Computed values

Task: estimate the DFT-PBE result for InGaAl₃As₅ (space group No. 8).
Answer: average electron effective mass 0.08 mₑ

Task: estimate the DFT-PBE result for MgCdZn₂O₄ (space group No. 156).
Answer: elastic-constant Debye temperature T_D 369.9 K

Task: estimate the GLLB-SC result for HgZnS₂ (space group No. 156).
Answer: calculated E_gap 1.4 eV

Q: What does PBE+D3(BJ) give for HfTi₄S₃Se₇ (space group No. 156)?
A: The formation energy is -1.2 eV per atom.

Q: What does RPBE give for IrNiSi₂(110) (space group No. 25) (thickness t = 4.5 Å)?
A: The WF is 4.8 eV.

Task: estimate the DFT-PBE result for a neutral C interstitial defect (Cᵢ) in Ag (space group No. 225) (27-atom supercell, elemental reference states).
Answer: formation enthalpy 4.0 eV

Q: What does DFT-PBE give for Ga incorporated on the Ge sublattice (Ga_Ge) (3-fold site) in GeSiCSn (space group No. 160) (site fraction 1/8)?
A: The density of states N(E) averaged over approximately E_F ± 0.4 eV is 0.239 states/eV per atom.

Q: What does DFT-PBEsol give for EuMg₂Bi₂ (space group No. 164)?
A: The formation energy is -0.6 eV per atom.

Q: What does r2SCAN+rVV10 give for Sb substituting for As (site 1 of 2) in Al5P3As2 (space group R3m) (1 in 6) (remark: doubtful: it includes the strain energy of another functional's geometry)?
A: The ΔE_sub is 1.2 eV.

Task: estimate the rev-vdW-DF2 result for a thin (100)-oriented layer of GeTe (roughly 12 Å in thickness, outermost Ge sites occupied by Cd).
Answer: average nearest-neighbor distance 2.892 Å, geometric thickness (center to center of the outermost atoms) 9.441 Å and distance from a substituent to the closest unsubstituted atom of the slab 2.894 Å

In the lab, bulk GaP0.8As0.2 (alloy, F-43m) shows a band gap of 2.06 eV (polycrystal, indirect, photovoltaic and luminescence).
Q: What does HSE06@PBE give for Ga₅P₄As(100) (space group No. 44) (thickness t = 5.9 Å)?
A: The calculated E_gap is 1.1 eV.

Task: estimate the DFT-PBE result for Bi substituting for Ti in HfZr2TiO8 (space group Pm) (1 in 4).
Answer: ΔE_sub 6.3 eV

Task: estimate the DFT-PBE result for α-NaVO₃(001) (thickness t = 11.2 Å).
Answer: surface energy per unit area 0.4 J m-2

Task: estimate the DFT-PBEsol result for the (100) surface of RhCuAl4 (space group I422) (6.0 Å film).
Answer: surface energy per unit area 1.8 J m-2

Q: What does PET-OMAD-S (machine-learned potential) give for the (10-10) surface of B6N3AsP2 (space group P31m) (4.3 Å film)?
A: The surface energy per unit area is 0.6 J m-2.

Task: estimate the DFT-r2SCAN result for the (010) surface of In5GaAs6 (space group Cm) (19.4 Å film).
Answer: valence band maximum below the vacuum level 5.0 eV

In experiments on bulk NiAs2 (β, rammelsbergite, marcasite type, Pnnm), the band gap is 0.05 eV (ceramic, approximate thermal gap from 400-500 K data, sintered sample, resistivity versus temperature).
Task: estimate the DFT-PBEsol result for the (100) surface plane of rammelsbergite (NiAs₂) (space group No. 58) (thickness t = 11.7 Å).
Answer: calculated E_gap 0.0 eV

Task: estimate the DFT-PBEsol result for the (11-20) surface of ScAlO3 (space group R3m) (6.4 Å film).
Answer: electron affinity χ 2.0 eV

Task: estimate the DFT-r2SCAN result for In substituting for Ge (7-fold site) in NaGe5 (space group P-421m) (5% In).
Answer: cell length a 5.622 Å, unit-cell edge length c 8.005 Å, average distance from the impurity site to the 7 nearest atoms 2.956 Å and volume change per atom 2.154 %

Q: What does PBE+D3(BJ) give for Zn substituting for Ga (next to 4 As) in Ga3Al2P3As2 (space group Cm) (1 in 9) (remark: doubtful: it includes the strain energy of another functional's geometry)?
A: The ΔE_sub is 0.8 eV.

Task: estimate the DFT-PBE result for a neutral Ti-on-Mo antisite in Ti2NbMoN4 (space group P3m1) (32-atom cell).
Answer: density of states N(E) averaged over approximately E_F ± 0.4 eV 0.519 states/eV per atom

Q: What does DFT (LDA) give for InAl₂P₃ (space group No. 44) (remark: doubtful: it includes the strain energy of another functional's geometry)?
A: The formation energy is -0.5 eV per atom.

Q: What does DFT-PBE give for PbSiGe₂ (space group No. 160)?
A: The formation energy is 0.2 eV per atom.

Task: estimate the DFT-PBE result for PdCo₂(10-10) (space group No. 164) (thickness t = 6.8 Å).
Answer: average nearest-neighbor distance 2.427 Å, height difference between the highest and lowest nuclei in the film 5.417 Å and minimum interatomic distance 2.309 Å

Task: estimate the CHGNet 0.3.0+D3(BJ) (machine-learned potential) result for a sheet of SnSSe (space group C2/m) (2 layers).
Answer: cleaving energy 0.4 J m-2

Task: estimate the MACE-MPA-0+D3(BJ) (machine-learned potential) result for an atomically thin sheet of BiSbTe₃ (space group No. 160) (1-layer).
Answer: cleaving energy 0.5 J m-2

Q: What does rVV10 give for As substituting for Te (site 1 of 3) in W2SeTe3 (space group P3m1) (8.33% As) (remark: doubtful: the moment doesn't fit the electron count, so bands are partly filled on this k-mesh)?
A: The total magnetization of the cell is 0.628 Bohr magnetons and the maximum site-projected spin moment is 0.091 Bohr magnetons.

Task: estimate the DFT-r2SCAN result for monoclinic NaOH(010) (space group No. 11) (thickness t = 8.4 Å).
Answer: electron affinity χ 1.2 eV

Task: estimate the DFT-PBEsol result for Zr incorporated on the Ta sublattice (Zr_Ta) in HfTa₂NbC₄ (space group No. 65) (doped with 12.5% zirconium).
Answer: density of states N(E) averaged over approximately E_F ± 0.4 eV 0.306 states/eV per atom

Q: What does DFT (LDA) give for Sn₂Ge₂SeTe₃ (space group No. 8)?
A: The calculated direct band gap is 0.420 eV.

In experiments on bulk SiO2 (hexagonal, P3121), the band gap is 8.9 eV (direct).
Q: What does HSE06@PBE give for α-quartz SiO₂(0001) (thickness t = 5.5 Å)?
A: The calculated E_gap is 5.5 eV.

Q: What does PET-OMat-S (machine-learned potential) give for WC-type NbN(11-20) (thickness t = 7.4 Å)?
A: The surface energy per unit area is 2.7 J m-2.